Compound, Space group, System, lab value, Theory, Remark, Result
Li2PbGeS3Se, Cm, "(010) surface, 13.8 Å film", -, DFT (PBEsol), -, ionisation energy 5.07 eV
Mg2GaAl2, P2/m, "(001)-oriented surface, 13.8 Å slab", -, r2SCAN meta-GGA, -, "near-Fermi-level density of states (DOS, window half-width ≈ 0.2 eV) 0.492 states/eV per atom"
Ca2Zn2S3O, Pmm2, -, -, r2SCAN+rVV10, -, hole effective mass mh* harmonically averaged over directions 0.468 m_0
MgZrSn, P4/nmm, -, -, DFT (PBEsol), -, compression modulus 84 GPa
α-MnMoO4, C2/m, -, -, MGGAC, not the ground state, largest on-site spin moment 4.512 μB
HgSbP, P3m1, "(11-20)-oriented surface, 5.8 Å slab", -, r2SCAN meta-GGA, -, electron affinity (EA) 3.79 eV
FeCo5Ni2, I4/mmm, "(100)-oriented surface, 6.9 Å slab", -, WC, -, calculated band-gap energy 0.00 eV
ZrW2MoN2, P4mm, "(110)-oriented surface, 4.3 Å slab", -, r2SCAN+rVV10, -, surface energy γ 2.15 J/m^2
LiGdS2, R-3m, -, -, B3LYP, -, magnetic moment per atom 1.75 μB/atom
α-NiMoO4, -, "In_Ni center (site 2 of 2), 1 out of 4", -, DFT (PBEsol), -, ΔE_sub -0.85 eV
K2NaZnF6, Fm-3m, "(110)-oriented surface, 11.7 Å slab", -, r2SCAN meta-GGA, -, vacuum work function 7.82 eV
VSiSb, P4/nmm, "(100)-oriented surface, 7.0 Å slab", -, HSE06 hybrid DFT, -, "near-Fermi-level density of states (DOS, window half-width ≈ 0.2 eV) 0.165 states/eV per atom; spin polarization near the Fermi level -71.68 %; largest on-site spin moment 2.012 μB"
TaV2Co5, I4/mmm, -, -, MACE-MPA-0 (machine-learned potential), -, elastic modulus C44 99.35 GPa; Voigt-Reuss-Hill Poisson ratio ν_VRH 0.333; polycrystalline longitudinal sound velocity 5.338 km/s; polycrystalline shear wave velocity 2.670 km/s; θD from elastic constants 389.7 K
Ta3Ag2, Fmmm, -, -, EAM (force field), doubtful: it relaxed to a cell whose proportions differ from the given one's by over 8%, compression modulus 139 GPa
HfZr2Ru3, P4/mmm, "Nb_Hf center, 1 out of 4", -, r2SCAN meta-GGA, -, ΔE_sub 1.33 eV
VReCoPt, P2/m, -, -, MACE-MPA-0 (machine-learned potential), -, volume per atom 13.4 A^3/atom
Mn2Hg5, P4/mbm, -, "ordered moment 4.5 μB (tetragonal, for Mn, 4.2 K)", DFT (PBEsol), -, "near-Fermi-level density of states (DOS, window half-width ≈ 0.4 eV) 0.677 states/eV per atom; spin polarization near the Fermi level -52.87 %; largest on-site spin moment 3.797 μB"
Sr4Ti3O10, I4/mmm, "Zr substituting for Sr (9-fold site), 12.5% Zr", -, r2SCAN meta-GGA, -, unit-cell parameter a 3.907 Å; unit-cell parameter c 28.09 Å; ⟨d⟩ from the doped site to its 9 NNs 2.461 Å; volumetric strain based on volume per atom -0.050 %
BaIr, P63/mmc, "(11-20)-oriented surface, 5.3 Å slab", -, r2SCAN meta-GGA, doubtful, "near-Fermi-level density of states (DOS, window half-width ≈ 0.2 eV) 0.561 states/eV per atom"
Sr2Ga3, Fdd2, "(100)-oriented surface, 15.6 Å slab", -, PBEsol+D3(BJ), -, "near-Fermi-level density of states (DOS, window half-width ≈ 0.2 eV) 0.600 states/eV per atom"
Zr2IrZn, P21/m, "(010)-oriented surface, 4.3 Å slab", -, optB88-vdW, -, vacuum work function 3.44 eV
YCu6Ge2, P4/mmm, "neutral B_i center, supercell size: 36 atoms", -, r2SCAN+rVV10, -, "near-Fermi-level density of states (DOS, window half-width ≈ 0.4 eV) 0.308 states/eV per atom"
TiMo3S2Se6, P3m1, "Ta_Mo center (site 2 of 3), 1 out of 12", -, HSE06 hybrid DFT, -, "near-Fermi-level density of states (DOS, window half-width ≈ 0.4 eV) 0.132 states/eV per atom"
Bi3Se3O, P63/m, "neutral Bi vacancy, 28-atom cell, from the pure elements", -, vdW-DF3-opt2, doubtful: it includes the strain energy of another functional's geometry, E_form 0.32 eV
Pt2Cu3, P42/m, -, -, DFT (PBEsol), -, elastic modulus C33 280.4 GPa; elastic modulus C44 94.25 GPa; Voigt-Reuss-Hill Poisson ratio ν_VRH 0.364; polycrystalline longitudinal sound velocity 4.458 km/s; polycrystalline shear wave velocity 2.064 km/s; θD from elastic constants 295.1 K
TaTe4, C2/c, -, -, DFT (PBEsol), -, calculated electronic gap between occupied and empty levels 0.000 eV
La2AgCu, Pmn21, "(100)-oriented surface, 7.0 Å slab", -, r2SCAN meta-GGA, -, mean NN distance 2.956 Å; distance between the top and bottom atomic planes of the slab 4.732 Å; minimum distance between any two atoms 2.755 Å
Pd6NiIn5, Immm, -, -, BEEF-vdW, -, "near-Fermi-level density of states (DOS, window half-width ≈ 0.4 eV) 0.519 states/eV per atom"
YAgSe2, P-421m, -, -, SevenNet-0+D3(BJ) (machine-learned potential), -, volume per atom 23.9 A^3/atom
Sr3ScFe2O9, P-3m1, "Ba substituting for Sr (site 2 of 2), 1 in 9", -, r2SCAN meta-GGA, doubtful, spin polarization near the Fermi level 67.16 %
LaNi2Al3, P6/mmm, "neutral v_Ni center, 54-site supercell, all Δμ = 0 relative to the elemental phases", -, PET-OMat-S (machine-learned potential), -, E_form 1.36 eV
ScIn4N5, Cm, "Sn substituting for In (site 4 of 4), 1 in 12", -, r2SCAN meta-GGA, -, unit-cell parameter a 11.66 Å; unit-cell edge length b 3.528 Å; unit-cell parameter c 8.621 Å; ⟨d⟩ from the doped site to its 4 NNs 2.095 Å; volumetric strain based on volume per atom 0.399 %